crystal & space group & case & functional & surface energy per unit area [J/m²] \\
\hline
tetragonal WCoNi₂ intermetallic & I4/mmm, tetragonal & (001) slab & r2SCAN meta-GGA & 3.03 \\